First-principles data

Q: What does rev-vdW-DF2 give for Co(CO)3(NO)* dissociation into Co(CO)2(NO)* and CO* on the Co/Si-terminated CoSi2(110) surface (remark: the barrier may be far too high, as the path may not begin at the reactant's lowest pose; it probably has a faster way to split; the saddle is mainly another motion than the bond's breaking)?
A: The Co-C bond length in the transition state (breaking bond) is 2.63 Å, the magnitude of the imaginary frequency at the transition state in the rigid-slab approximation is 77 1/cm, the net Bader charge on the adsorbate in the activated complex is -1.44 e and the change in forward activation energy on including zero-point energy is 0.00 eV.